First-principles data

According to PET-OMat-S+D3(BJ) (machine-learned potential), a two-dimensional crystal of Ta₂Cr₂O₁₁ (#166) (2 layers) has a cleavage energy of 0.31 J/m².
According to rVV10, a sheet of Mo2S3Te (C2/m) (2 layers) has a cleavage energy of 0.47 J/m².
According to HSE06+D3, a two-dimensional crystal of Hf₂ZrS₂Se₄ (#12) (2 layers) has a cleavage energy of 0.25 J/m².
According to HSE06+D3, a two-dimensional crystal of ordered InTe₀.₅Se₀.₅ (#186) (2 layers) has a cleavage energy of 0.18 J/m².
According to r2SCAN+D4, a two-dimensional crystal of ZnPSeS₂ (#12) (2 layers) has a cleavage energy of 0.24 J/m².
At the rVV10 level, a two-dimensional crystal of CoCl₃ (#162) (2 layers) shows a cleavage energy of 0.28 J/m².
According to HSE06+D3, a sheet of TeP2O6F2 (P-3) (2 layers) has a cleavage energy of 0.16 J/m².
At the r2SCAN+D3(BJ) level, a two-dimensional crystal of HfSTe (#6) (1 layer) (remark: doubtful: the cells may differ in a second way, such as a distortion that only some of them made, so their differences needn't come from the stated change) shows a cleavage energy of 0.26 J/m².
At the r2SCAN+rVV10 level, a two-dimensional crystal of TaCoTe₅ (#63) (1 layer) shows a cleavage energy of 0.43 J/m².
At the r2SCAN+D3(BJ)-ATM+SOC level, a two-dimensional crystal of SnZnS₂ (#8) (1 layer) shows a cleavage energy of 0.34 J/m².
According to r2SCAN+rVV10, a two-dimensional crystal of CaMgP₂Se₆ (#146) (1 layer) has a cleavage energy of 0.23 J/m².
At the HSE06+D3 level, a sheet of AsSBr (P21/m) (3 layers) shows a cleavage energy of 0.18 J/m².
At the r2SCAN+D3(BJ) level, a two-dimensional crystal of Sn₂PtS₆ (#12) (2 layers) shows a cleavage energy of 0.33 J/m².
At the rVV10 level, a two-dimensional crystal of Li₂TeI₆ (#148) (2 layers) shows a cleavage energy of 0.29 J/m².
At the r2SCAN+D3(BJ) level, a two-dimensional crystal of LaTe₂S (#63) (1 layer) (remark: doubtful) shows a cleavage energy of 0.52 J/m².
At the rVV10 level, a two-dimensional crystal of NiC₄N₂H₈O₄ (#12) (1 layer) shows a cleavage energy of 0.55 J/m².